{"compound": "K₂TaBiSe₆", "space_group": "R3", "method": "r2SCAN", "remark": "doubtful: the cells may differ in a second way, such as a distortion that only some of them made, so their differences needn't come from the stated change", "density of states within about 0.2 eV of the Fermi level [states/eV per atom]": 0.672}